* ZrRh4In3 in I4/mmm: r²SCAN mean atoms-in-molecules (AIM) basin volume for Zr 12.6 Å3, mean atoms-in-molecules (AIM) basin volume for Rh 18.6 Å3, mean atoms-in-molecules (AIM) basin volume for In 15.4 Å3